Computed values

CuZn2AlTe4 [I-42m]
functional: PBEsol+U
volume per atom: 27.2 A^3/atom

orthorhombic Ga3AsSb2 [Imm2, orthorhombic]
functional: PET-MAD-S 1.6 (machine-learned potential)
volume per atom: 26.7 A^3/atom